{"compound": "slab model of the tetragonal HfO2 (001) surface (P42/nmc, free-standing, 6 cation layers)", "system": "Miller indices referred to a 3.6 × 3.6 × 5.2 Å cell, under -1.5% biaxial strain, clean surfaces", "method": "one-shot HSE06 on r²SCAN+rVV10 orbitals and geometries", "remark": "not checked against measurements; the k-mesh can miss a band edge", "VBM depth below the mean vacuum level of the two faces [eV]": 8.67, "electron affinity E_vac − E_C (avg. of both sides) [eV]": 3.05, "calculated band gap (counting any surface states) [eV]": 5.62}